compound, space group, system, theory, remark, formation enthalpy [eV/atom]
TaWTe₄ (tantalum tungsten telluride), "P6̄m2, #187", -, optB88-vdW, -, -0.13
intermetallic Rh₂CdPb₃, "Fmm2, #42", -, MACE-MPA-0 (machine-learned potential), -, -0.09
Cu2InScO4, P-3m1, -, SevenNet-l3i5 (machine-learned potential), -, -1.76
BrFN₂Ti₂, "Pmm2, #25", "atomically thin sheet, 1-layer", PBE+D3(BJ), -, -1.80
NbWS2Se2, P-6m2, -, PBE, doubtful: it includes the strain energy of another functional's geometry, -0.82
Hf₄N₃ (hafnium nitride), "I4/mmm, #139", -, r2SCAN, -, -1.62
AlGaIn₆STe₇, "Cm, #8", -, PBEsol, -, -0.32
zinc silicon nitride, "R3̄m, #166", -, PBE, doubtful, -0.27
HfS₂Te₂Zr, "Pm, #6", -, r2SCAN+D3(BJ), -, -1.42
In₂GaAlSb₄ (indium gallium aluminum antimonide), "P4̄m2, #115", -, PBEsol, -, -0.08
Ga2AlP2As, Cm, -, LDA, doubtful: it includes the strain energy of another functional's geometry, -0.45
Ga2AlSb3, Cm, -, PBEsol, -, -0.11